Compound; Symmetry; Functional; Shortest Ti–Co bond length [Å]; Shortest Ti–Nb bond length [Å]
Ti6NbCo5; Immm; DFT (r2SCAN); 2.55; 2.64